Calculated properties

[RPBE//r2SCAN+rVV10] amorphous Al2O3 with an unpassivated surface, reaction Al(HCOO)2* + HCOOH(g) → Al(HCOO)3* + H* (on O) at a top Al atom (originally bonded to 3 O), 1.11 nm² supercell (remark: not checked against measurements; one patch of a glass that a learned potential made): reaction energy ΔE for taking up the ligand = -0.38 eV
[rev-vdW-DF2//r2SCAN+rVV10] fluorinated β-Ga2O3(010), with 11.6 F per nm², reaction Ga* + F* + Ga(NMe2)3(g) → Ga(NMe2)* + GaF(NMe2)2(g) at a top Ga atom (originally bonded to 3 F and 2 O), 1.37 nm² cell (remark: not checked against measurements; the surface is metastable, as it has a lower form): reaction energy ΔE for taking up the ligand = -1.26 eV
[RPBE//r2SCAN+rVV10] ScF3(100) slab at its fivefold-coordinated site, reaction Sc(acac)2* + F* + Hacac(g) → Sc(acac)3* + HF(g) at a top Sc atom (originally bonded to 5 F), 1.62 nm² supercell (remark: not checked against measurements; a state may be metastable; crowded by its periodic images; includes a rearrangement of the surface): reaction energy ΔE for taking up the ligand = 3.01 eV
[r2SCAN+rVV10] amorphous-state HfF4, reaction Hf(HCOO)* + F* + HCOOH(g) → Hf(HCOO)2* + HF(g) at a top Hf atom (originally bonded to 6 F), 1.39 nm² supercell (remark: not checked against measurements; one site of one small amorphous model): reaction energy ΔE for taking up the ligand = -0.05 eV
[HSE06-D3(BJ)//r2SCAN+rVV10] fluorinated m-ZrO2(-111) with 18.0 F/nm², reaction ZrH2* + F* + H2(g) → ZrH3* + HF(g) at a top Zr atom (originally bonded to already come out onto the surface, 6.4 Å from its site, and has 6 F), on a reconstructed surface, cell area 1.33 nm² (remark: not checked against measurements; includes a rearrangement of the surface; the surface has many rebuilt forms, and lower ones may exist; the surface is metastable, as it has a lower form): reaction energy ΔE for taking up the ligand = 1.39 eV
[r2SCAN+rVV10] (100) HfF4, reaction HfI2* + F* + HI(g) → HfI3* + HF(g) at a top Hf atom (originally bonded to 6 F), 1.52 nm² supercell (remark: not checked against measurements; a state may be metastable): reaction energy ΔE for taking up the ligand = 1.00 eV
[RPBE//r2SCAN+rVV10] α-AlF3(01-12) with one added AlF3 unit, reaction Al(NMe2)2* + F* + HNMe2(g) → Al(NMe2)3* + HF(g) at the added Al atom (originally bonded to 5 F), 1.92 nm² cell (remark: not checked against measurements): reaction energy ΔE for taking up the ligand = 1.63 eV
[ωB97M-V//r2SCAN+rVV10] SrF2(111), reaction Sr* + F* + SiH4(g) → SrH* + SiH3F(g) at a top Sr atom (originally bonded to 7 F), 1.29 nm² cell (remark: not checked against measurements): reaction energy ΔE for taking up the ligand = 1.29 eV
[ωB97M-V//r2SCAN+rVV10] LaF3(0001), reaction LaBr2* + F* + SiBr4(g) → LaBr3* + SiFBr3(g) at a top La atom (originally bonded to 9 F), 1.33 nm² cell (remark: not checked against measurements): reaction energy ΔE for taking up the ligand = -0.76 eV
[HSE06-D3(BJ)//r2SCAN+rVV10] a-HfO2 with an areal fluorine density of 6.7×10¹⁴ cm⁻², reaction HfCl3* + F* + HCl(g) → HfCl4* + HF(g) at a top Hf atom (originally bonded to 5 F and 1 O), 1.19 nm² supercell (remark: not checked against measurements; a state may be metastable; one patch of a glass that a learned potential made; the surface is metastable, as it has a lower form): reaction energy ΔE for taking up the ligand = 0.06 eV
[r2SCAN+rVV10] AlN(0001), with three F for every four top Al atoms, reaction AlCl* + F* + SiCl4(g) → AlCl2* + SiFCl3(g) at a top Al atom (originally bonded to 3 N and 3 F), 1.33 nm² supercell (remark: not checked against measurements; the polar slab has an unscreened field): reaction energy ΔE for taking up the ligand = -0.60 eV
[ωB97M-V//r2SCAN+rVV10] GaF3(01-12) slab at its fivefold-coordinated site, reaction Ga(OCH3)2* + F* + CH3OH(g) → Ga(OCH3)3* + HF(g) at a top Ga atom (originally bonded to 5 F), 2.01 nm² supercell (remark: not checked against measurements; a state may be metastable): reaction energy ΔE for taking up the ligand = 0.50 eV